Simulation summary

crystal, space group, system, measured, theory, remark, result
V8Pt, -, "(101) slab, ~11 Å thick ({310} of the parent cubic lattice), outermost V replaced by Nb", -, HSEsol, -, work function 3.7 eV
La2ZnVO6, "R-3, #148", "neutral vanadium antisite on the lanthanum site, simulation box of 30 atoms", -, r²SCAN+rVV10, -, net spin moment of the cell 5 μB; largest spin moment on one atom 1.769 μB
Ti2Ni2GeSi, "Pmc2_1, #26", "(0 1 0) surface, 14.0 Å thick layer", -, DFT (PBEsol), -, density of states within about 0.2 eV of the Fermi level 0.690 states/eV per atom
HfFeRhAl, -, "(110) slab, approximately 9 Å thick, with Ga on the outermost Al sites", -, hybrid DFT (HSE06), doubtful, work function 4.1 eV
Zr3GeO8, "Fmm2, #42", "substitutional phosphorus impurity at the oxygen site (P_O) (3-fold site), 1 in every 16 substituted", -, DFT (PBEsol), -, net spin moment of the cell 1 μB; largest spin moment on one atom 0.292 μB
UCu2As2, "P-3m1, #164", -, -, DFT (PBEsol), -, lattice constant a 4.001 Å; lattice constant c 6.471 Å
β-CsBiS2, -, -, "band gap = 1.43 eV (β, CsSbS2 type)", hybrid DFT (HSE06), -, calculated band gap 2.4 eV
RhPt5Pd4, P4/mmm, -, -, r²SCAN+SOC, -, density of states within about 0.2 eV of the Fermi level 1.554 states/eV per atom
MnNiF6, R-3, -, -, hybrid DFT (HSE06), -, calculated widest gap near the Fermi level 3.563 eV; calculated gap between filled and empty levels 3.563 eV; largest spin moment on one atom 2.946 μB
Pd2NiTe2, "Ibam, #72", "(1 1 0) surface, 10.9 Å thick layer", -, hybrid DFT (HSE06), -, work function 4.7 eV
GaAl3As2Sb2, "Cm, #8", -, -, DFT (r2SCAN), -, electron effective mass 0.13 m_e
red lead (Pb3O4), -, "substitutional iron impurity at the lead site (Fe_Pb) (3-fold site), 1 in every 12 substituted", -, r²SCAN+rVV10, -, substitution energy 0.6 eV
ScNi2Sb, "P6_3/mmc, #194", -, -, DFT (PBEsol), -, lowest optical phonon at the zone centre (negative if imaginary) 87.84 cm⁻¹
Ti6V6Cr2Cu, Fmmm, -, -, MACE-MPA-0 (machine-learned potential), -, elastic Debye temperature 301.1 K
InGaS2, C2/c, -, -, DFT (PBEsol), -, electron effective mass 0.30 m_e
Ti6CuTe2, "P-62m, #189", "(10-10) surface, 6.1 Å thick layer", -, DFT-LDA, doubtful: it includes the strain energy of another functional's geometry, surface energy 1.5 J/m2
PdPt3Ni4Sn8, "I4mm, #107", -, -, PET-OMat-S (machine-learned potential), -, formation energy -0.2 eV/atom
FeCoSi, -, "(010) slab, approximately 7 Å thick, with Hf on the outermost Co sites", -, DFT-LDA, -, work function 3.2 eV
HfTiS4, "P2_1, #4", -, -, DFT (r2SCAN), -, volume 19 Å³/atom
Ta3V3Rh2, "R32, #155", "neutral rhodium vacancy (Vac_Rh), simulation box of 32 atoms", -, DFT (PBEsol), -, density of states within about 0.4 eV of the Fermi level 0.994 states/eV per atom
Sr3CaZn2, "P4mm, #99", "(1 1 0) surface, 10.9 Å thick layer", -, r²SCAN+SOC, doubtful: it includes the strain energy of another functional's geometry, surface energy 0.5 J/m2
Al2AsBi, "I-42d, #122", "(1 1 0) surface, 8.5 Å thick layer", -, HSE12+SOC, doubtful: it includes the strain energy of another functional's geometry, surface energy 0.6 J/m2
Ba2Cu4SnGe3, "P-4m2, #115", "neutral barium vacancy (V_Ba), simulation box of 30 atoms", -, r²SCAN+SOC, -, density of states within about 0.4 eV of the Fermi level 0.483 states/eV per atom
TiNbMo4Ru2, R-3m, "(10-10) surface, 5.1 Å film", -, PET-OMAD-S (machine-learned potential), -, surface energy 2.5 J/m2
GaAl6As6Sb, "Cm, #8", "neutral aluminum antisite on the arsenic site (Al_As) (site 2 of 6), simulation box of 42 atoms", -, DFT (r2SCAN), -, mean outward shift of the defect site's first shell of neighbours 0.093 Å; largest shift of a host atom 0.154 Å
ScNi2P2, "I4/mmm, #139", "(1 0 0) surface, 3.7 Å thick layer", -, HSE03, -, density of states within about 0.2 eV of the Fermi level 0.467 states/eV per atom
Rb2NaRhCl6, "P-3m1, #164", "(10-10) surface, 12.0 Å thick layer", -, DFT-LDA, -, calculated band gap 1.7 eV
HfZr2SnS8, "P3m1, #156", "substitutional bromine impurity at the sulfur site (Br_S) (site 1 of 8), 1 in every 24 substituted", -, PBE0, doubtful, calculated widest gap near the Fermi level 1.319 eV; net spin moment of the cell 0.500 μB; largest spin moment on one atom 0.059 μB
ZrCu2Ga, P63/mmc, "(10-10) surface, 7.2 Å film", -, hybrid DFT (HSE06), -, work function 3.8 eV
HfSiC2, "Pmc2_1, #26", "(0 1 0) surface, 6.2 Å thick layer", -, DFT (r2SCAN), -, ionization potential 4.0 eV
In2Ga3P3As2, "Cm, #8", "substitutional magnesium impurity at the gallium site (Mg_Ga) (site 2 of 3), 1 in every 9 substituted", -, DFT (PBEsol), doubtful, substitution energy 0.1 eV
ZrSe2Br2, "C2/m, #12", "neutral selenium vacancy (V_Se) (site 2 of 2), 30-atom cell, chemical potentials of the pure elements", -, HSE06+D3(BJ), doubtful: it includes the strain energy of another functional's geometry, formation energy 0.6 eV